Computed values

4H-SiC [P63mc], Ru on Si's site, 4H polytype, charge -1, spin 1/2, on the hexagonal site of Si, about Cs symmetry, nucleus: Ru with 4 C at 2.00 to 2.07 Å, part of the defect and with the most spin by PBEsol on HSE06 geometries (remark: transition-metal guests' couplings missed their lab check; the orbital term is left out, and may be large) => isotropic HFCC of ¹⁰¹Ru 7.38 MHz, axial HFC constant b for Ru-101 (A$_{parallel}$ = a + 2b) -24.6 MHz